Computed values

HSE06 gives interstitial H (H(i)) in h-BN (at the measured lattice, charge 0, spin 1/2, about C3v symmetry, nucleus: B with 3 N at 1.44 to 1.45 Å, 2.94 Å from the atom with the most spin, mean of 6 alike) (remark: this charge is never the stable one; in a test radical the isotropic part was over 25% off the all-electron value) a smallest-magnitude ¹¹B A-tensor principal component of -2.64 MHz, an intermediate-magnitude principal value of the ¹¹B hyperfine tensor of -4.06 MHz, a principal ¹¹B hyperfine coupling constant with the largest absolute value of -5.36 MHz and a core spin-polarisation contribution to the ¹¹B Fermi contact term of -0.07 MHz. HSE06 predicts that a defect pair of B replacing Si and C replacing O (B(Si)–C(O)) in alpha-quartz SiO2 (charge -1, spin 1, about C1 symmetry, nucleus: B with 3 O at 1.47 Å and 1 C at 1.59 Å, part of the defect, 1.59 Å from the atom with the most spin) (remark: in a test radical the isotropic part was over 25% off the all-electron value) has a smallest-magnitude ¹¹B A-tensor principal component of -14.8 MHz, an intermediate-magnitude principal value of the ¹¹B hyperfine tensor of -20.9 MHz, a principal ¹¹B hyperfine coupling constant with the largest absolute value of -21.6 MHz and a core spin-polarisation contribution to the ¹¹B Fermi contact term of 1.55 MHz.